Relaxed structures from a DFT study of the step MeOH → OMe* + H* (MeOH dissociates at a bond to H) on Ru(0001), with a quarter layer of O in hcp hollows (2×2)

They can include metastable forms, forms that only their symmetry keeps from distorting, and reference structures, such as a clean host or a free molecule. Many lattices were held, and may come from another functional. Learned potentials proposed many of the starting structures, and made any amorphous part.

A slab (1 C, 4 H, 5 O and 64 Ru atoms), relaxed in r2SCAN+rVV10 with the first 32 atoms held:
74
Lattice="10.788 0 0 -5.394 9.3427 0 0 0 20" pbc="T T F"
Ru 0 1.557 4.75
Ru 2.697 1.557 4.75
Ru 5.394 1.557 4.75
Ru 8.091 1.557 4.75
Ru -1.348 3.893 4.75
Ru 1.349 3.893 4.75
Ru 4.046 3.893 4.75
Ru 6.743 3.893 4.75
Ru -2.697 6.229 4.75
Ru 0 6.229 4.75
Ru 2.697 6.229 4.75
Ru 5.394 6.229 4.75
Ru -4.045 8.564 4.75
Ru -1.348 8.564 4.75
Ru 1.349 8.564 4.75
Ru 4.046 8.564 4.75
Ru 1.349 0.779 6.876
Ru 4.045 0.779 6.876
Ru 6.743 0.779 6.876
Ru 9.44 0.779 6.876
Ru 0 3.114 6.876
Ru 2.697 3.114 6.876
Ru 5.394 3.114 6.876
Ru 8.091 3.114 6.876
Ru -1.348 5.45 6.876
Ru 1.349 5.45 6.876
Ru 4.046 5.45 6.876
Ru 6.743 5.45 6.876
Ru -2.697 7.786 6.876
Ru 0 7.786 6.876
Ru 2.697 7.786 6.876
Ru 5.394 7.786 6.876
Ru 2.711 1.535 9.024
Ru 8.102 1.531 9.02
Ru 0.013 1.55 8.965
Ru 5.39 1.558 8.98
Ru -1.321 3.895 9.015
Ru 1.326 3.911 9.018
Ru 4.07 3.904 9.015
Ru 6.717 3.907 9.018
Ru -2.698 6.23 8.976
Ru 0.014 6.199 9.019
Ru 2.706 6.225 8.965
Ru 5.397 6.198 9.011
Ru -4.02 8.561 9.037
Ru -1.378 8.582 8.978
Ru 1.377 8.568 9.023
Ru 4.019 8.582 9.017
Ru 2.704 3.103 11.017
Ru 8.091 3.115 11.014
Ru -0.024 7.797 11.016
Ru 5.375 7.769 11.041
Ru 6.845 0.735 11.105
Ru 9.362 0.731 11.12
Ru 1.398 0.775 11.127
Ru 0.005 3.208 11.112
Ru 5.392 3.22 11.112
Ru -1.255 5.374 11.103
Ru 1.277 5.407 11.113
Ru 4.13 5.406 11.112
Ru 6.659 5.394 11.114
Ru 2.7 7.874 11.112
Ru 3.984 0.754 11.155
Ru -2.692 7.836 11.209
H -4.114 8.511 12.166
O -0.035 1.603 12.278
O 5.463 1.608 12.258
O -2.679 6.093 12.28
O 2.705 6.226 12.259
O -1.23 8.511 12.608
C -1.229 8.512 14.037
H -1.209 7.477 14.385
H -2.135 9.012 14.389
H -0.343 9.051 14.379

A slab (1 C, 4 H, 5 O and 64 Ru atoms), relaxed in rev-vdW-DF2 with the first 32 atoms held:
74
Lattice="10.788 0 0 -5.394 9.3427 0 0 0 20" pbc="T T F"
Ru 0 1.557 4.75
Ru 2.697 1.557 4.75
Ru 5.394 1.557 4.75
Ru 8.091 1.557 4.75
Ru -1.348 3.893 4.75
Ru 1.349 3.893 4.75
Ru 4.046 3.893 4.75
Ru 6.743 3.893 4.75
Ru -2.697 6.229 4.75
Ru 0 6.229 4.75
Ru 2.697 6.229 4.75
Ru 5.394 6.229 4.75
Ru -4.045 8.564 4.75
Ru -1.348 8.564 4.75
Ru 1.349 8.564 4.75
Ru 4.046 8.564 4.75
Ru 1.349 0.779 6.876
Ru 4.045 0.779 6.876
Ru 6.743 0.779 6.876
Ru 9.44 0.779 6.876
Ru 0 3.114 6.876
Ru 2.697 3.114 6.876
Ru 5.394 3.114 6.876
Ru 8.091 3.114 6.876
Ru -1.348 5.45 6.876
Ru 1.349 5.45 6.876
Ru 4.046 5.45 6.876
Ru 6.743 5.45 6.876
Ru -2.697 7.786 6.876
Ru 0 7.786 6.876
Ru 2.697 7.786 6.876
Ru 5.394 7.786 6.876
Ru 2.709 1.539 9.03
Ru 8.1 1.535 9.025
Ru 0.013 1.551 8.975
Ru 5.391 1.557 8.99
Ru -1.324 3.895 9.02
Ru 1.33 3.908 9.024
Ru 4.065 3.903 9.02
Ru 6.721 3.904 9.023
Ru -2.696 6.23 8.987
Ru 0.012 6.203 9.025
Ru 2.705 6.225 8.974
Ru 5.396 6.202 9.015
Ru -4.023 8.562 9.042
Ru -1.374 8.58 8.987
Ru 1.374 8.568 9.029
Ru 4.023 8.58 9.022
Ru 2.704 3.105 11.036
Ru 8.092 3.115 11.031
Ru -0.019 7.796 11.035
Ru 6.843 0.738 11.118
Ru 9.368 0.736 11.132
Ru 1.396 0.776 11.141
Ru 0.005 3.203 11.126
Ru 5.391 3.216 11.123
Ru -1.259 5.376 11.115
Ru 1.281 5.411 11.125
Ru 4.125 5.409 11.125
Ru 6.662 5.397 11.124
Ru 5.376 7.77 11.056
Ru 2.7 7.87 11.124
Ru 3.986 0.758 11.165
Ru -2.692 7.833 11.215
H -4.118 8.51 12.196
O -0.034 1.604 12.31
O 5.463 1.61 12.284
O -2.681 6.094 12.307
O 2.704 6.227 12.289
O -1.229 8.51 12.624
C -1.225 8.505 14.06
H -1.202 7.46 14.406
H -2.138 9.007 14.417
H -0.331 9.048 14.405

A slab (1 C, 4 H, 5 O and 64 Ru atoms), relaxed in PBEsol with the first 32 atoms held:
74
Lattice="10.788 0 0 -5.394 9.3427 0 0 0 20" pbc="T T F"
Ru 0 1.557 4.75
Ru 2.697 1.557 4.75
Ru 5.394 1.557 4.75
Ru 8.091 1.557 4.75
Ru -1.348 3.893 4.75
Ru 1.349 3.893 4.75
Ru 4.046 3.893 4.75
Ru 6.743 3.893 4.75
Ru -2.697 6.229 4.75
Ru 0 6.229 4.75
Ru 2.697 6.229 4.75
Ru 5.394 6.229 4.75
Ru -4.045 8.564 4.75
Ru -1.348 8.564 4.75
Ru 1.349 8.564 4.75
Ru 4.046 8.564 4.75
Ru 1.349 0.779 6.876
Ru 4.045 0.779 6.876
Ru 6.743 0.779 6.876
Ru 9.44 0.779 6.876
Ru 0 3.114 6.876
Ru 2.697 3.114 6.876
Ru 5.394 3.114 6.876
Ru 8.091 3.114 6.876
Ru -1.348 5.45 6.876
Ru 1.349 5.45 6.876
Ru 4.046 5.45 6.876
Ru 6.743 5.45 6.876
Ru -2.697 7.786 6.876
Ru 0 7.786 6.876
Ru 2.697 7.786 6.876
Ru 5.394 7.786 6.876
Ru 2.71 1.537 9.003
Ru 8.101 1.532 8.999
Ru 0.012 1.551 8.951
Ru 5.391 1.558 8.966
Ru -1.322 3.895 8.994
Ru 1.328 3.909 8.999
Ru 4.069 3.904 8.995
Ru 6.719 3.906 8.999
Ru -2.698 6.23 8.963
Ru 0.014 6.2 9
Ru 2.705 6.225 8.951
Ru 5.397 6.199 8.991
Ru -4.022 8.563 9.012
Ru -1.377 8.581 8.962
Ru 1.376 8.567 9.003
Ru 4.021 8.581 8.997
Ru 2.705 3.106 10.987
Ru 8.091 3.115 10.982
Ru -0.024 7.798 10.989
Ru 5.374 7.769 11.007
Ru 6.844 0.736 11.067
Ru 9.365 0.735 11.081
Ru 1.392 0.778 11.09
Ru 3.986 0.752 11.112
Ru 0.005 3.205 11.076
Ru 5.392 3.217 11.075
Ru -1.258 5.375 11.064
Ru 1.28 5.409 11.074
Ru 4.127 5.407 11.075
Ru 6.66 5.397 11.075
Ru 2.702 7.87 11.075
Ru -2.688 7.836 11.159
H -4.116 8.521 12.113
O -0.036 1.603 12.233
O 5.461 1.604 12.206
O -2.68 6.101 12.226
O 2.704 6.225 12.212
O -1.237 8.515 12.558
C -1.24 8.519 13.985
H -1.216 7.476 14.342
H -2.157 9.02 14.34
H -0.349 9.066 14.336
